Simulation summary

formula & space group & case & method & result \\
\hline
orthorhombic CoNiAs₂ & Pmma & - & r2SCAN meta-GGA & volumetric mass density 8.04 g/cc; E_compound − E_competing phases 40 meV per atom; atomization energy per atom 4.01 eV per atom; DOS(E_F) 0.51 per eV per atom \\
tetragonal Nb₈W₇Si₃B₆ & I4/mcm & dilute solid solution of copper & r2SCAN meta-GGA & V(cell with one Cu solute) − V(pristine cell) 0.2 Å^3 \\